DFT results

Task: estimate the DFT (PBE) result for an intermetallic Ni3In2Bi2(110) slab (space group C2/m, #12) (4.0 Å slab).
Answer: calculated electronic band gap 0.00 eV

Q: What does PET-OMAD-S (machine-learned potential) give for silver at the cadmium position (Ag(Cd)) (next to 3 Se and 1 Te) in ordered CdS0.25Se0.25Te0.5 (space group R3m, #160) (1/16 substitution)?
A: The energy of substitution is 1.22 eV.

Task: estimate the DFT (PBEsol) result for a monoclinic zirconia(010) slab (space group P21/c, #14) (10.5 Å slab).
Answer: conduction band minimum below the vacuum level 1.59 eV
In experiments on ZrO2 (phase not stated), the electron affinity is 2.07 eV.

Q: What does PET-OMat-S+D3(BJ) (machine-learned potential) give for CuInTe2 (copper indium telluride) (space group P-4m2, #115)?
A: The E_f is -0.08 eV/atom.
When CuInTe2 (I-42d) is measured, the formation enthalpy is -107.1 kJ/mol.

Q: What does DFT (r2SCAN) give for La5Sn3I (lanthanum tin iodide) (space group P63/mcm, #193)?
A: The N(E) within ~0.4 eV of E_F is 0.784 states/eV per atom.

Task: estimate the PBEsol+D3(BJ) result for a CuPt-ordered In0.5Ga0.5P(11-20) slab (space group R3m, #160) (4.0 Å slab).
Answer: valence band maximum below the vacuum level 5.54 eV

Task: estimate the PET-OMat-S (machine-learned potential) result for the (010) surface of NbW2SiGe5 (space group Cm) (4.7 Å film).
Answer: surface energy γ 1.44 J/m2

Task: estimate the MACE-MPA-0+D3(BJ) (machine-learned potential) result for Li substituting for Zn in Zn4TeSe3 (space group P-43m) (1 in 16).
Answer: energy of substitution -0.76 eV